{"formula": "FeCoPdNi", "sg": "Pmmm", "case": "on the lattice of FePtPdNi", "xc": "PBEsol", "average nearest-neighbor distance [Å]": 2.620, "average Co-site bond length (12 nearest neighbors) [Å]": 2.644}